Simulation summary

DFT-r2SCAN predicts that HgMg4S5 [I-4] has an average volume per atom of 23.2 Å^3/atom.
DFT-r2SCAN predicts that Sn6GeSi3 [R3m] (+1.5% biaxial strain in the (0001) plane) has a ΔE vs. the undeformed cell of 4.399 meV atom⁻¹ and a mean in-plane stress σ_∥ (positive = tensile) of 1.667 GPa.
MS1 gives CrO2Cl2 [P2_1] (pressurized to 1.5 GPa) a computed minimum direct band gap of 2.588 eV.
DFT-r2SCAN predicts that Al3B4N6As [R3m] (+1.6% biaxial strain in the (0001) plane) (remark: doubtful: a label or description may not fit the structure that was computed) has a longest As bond length in the first coordination shell of 1.952 Å.
PBEsol+SOC gives CoPt3 [I4/mmm] an electronic density of states near the Fermi level (within about 0.2 eV) of 1.229 states/eV per atom, a maximum atom-resolved spin moment of 1.855 μB and a largest absolute orbital contribution to an atom's magnetic moment of 0.047 μB. As measured, CoPt3 (Cu3Au type, Pm-3m) has an ordered moment of 1.64 μB (for Co, atomically ordered).
DFT (LDA) gives Co4ZnGa3 [P4/mmm] an electronic density of states near the Fermi level (within about 0.2 eV) of 0.382 states/eV per atom.
DFT-PBEsol predicts that Ca2ZnSeO6 [R-3] has a K_0 of 146 GPa.
DFT-PBEsol predicts that Ti5Te6Se2 [C2/m] has a heat of formation of -0.86 eV/atom.
SCAN gives LaIrSbO6 [P312] (-4.5% biaxial strain in the (0001) plane) a computed bandgap energy of 0.00 eV.
DFT-HSE06 gives Pd3Ni2AgIn2 [R3m] a computed bandgap energy of 0.00 eV.
vdW-DF3-opt2 gives C4H7I2NTe2 [Cc] (remark: doubtful) an electron effective mass of 1.90 mₑ.
DFT-r2SCAN predicts that HgCoC4N4Se4 [I-4] ((001) in-plane biaxial strain of -1.6%) (remark: doubtful: it relaxed to a cell whose proportions differ from the given one's by over 8%) has a total magnetic moment per atom of 0.21 Bohr magnetons per atom.
DFT-r2SCAN gives half-Heusler YNiSb (+1.6% biaxial strain in (001), no Poisson relaxation) an avg. NN distance r_NN of 2.771 Å, a d_min(Ni–first shell) of 2.771 Å and a longest Ni bond length in the first coordination shell of 2.771 Å.
HSE06@PBE gives Cd2As3I [C2/c] ((010) in-plane biaxial strain of +1%) a computed bandgap energy of 1.31 eV.
DD-r²SCANH predicts that helium [P6_3/mmc] has a computed bandgap energy of 28.41 eV.
GLLB-SC predicts that indium(II) sulfide [Pnnm] (uniaxial strain ε = +1% along [001]) has a directional harmonic mean hole mass ⟨1/m_h*⟩⁻¹ of 0.835 mₑ.
PET-OMAD-S+D3(BJ) (machine-learned potential) predicts that InSbSeTe2 [R3m] (at 4 GPa) has an average volume per atom of 25.4 Å^3/atom.
DFT-r2SCAN gives PbZn5Te6 [P3m1] a directional harmonic mean hole mass ⟨1/m_h*⟩⁻¹ of 0.352 mₑ.
rVV10 gives C4MnNS5 [C2/c] (at 4 GPa) (remark: doubtful) an electron effective mass of 2.44 mₑ.
DFT-PBEsol predicts that CoPtSi4 [P4/mmm] has a K_0 of 178 GPa.
DFT-r2SCAN gives Cd2Hg3S5 [R3m] (uniaxial strain ε = +1.2% along [1-100]) a ΔE vs. the undeformed cell of 0.487 meV atom⁻¹ and a tension-positive uniaxial stress of 0.553 GPa.
CHGNet 0.3.0 (machine-learned potential) predicts that MnFe3Ni12 [P4/mmm] (uniaxial strain ε = -0.5% along [110]) has an average volume per atom of 11.0 Å^3/atom.
HISS gives Pd4NiAuSn2 [Pmmm] (using the Pd4NiCuSn2 cell parameters) a computed bandgap energy of 0.00 eV.
PET-OMat-S (machine-learned potential) predicts that LaIr2Ga2 [P4/nmm] has an elastic constant C44 of 26.43 GPa, a polycrystalline Poisson's ratio ν (Hill average) of 0.389, a longitudinal acoustic velocity (polycrystalline average) of 3.885 km s⁻¹, a polycrystalline shear wave velocity of 1.659 km s⁻¹ and a θ_D from elastic constants of 208.1 K.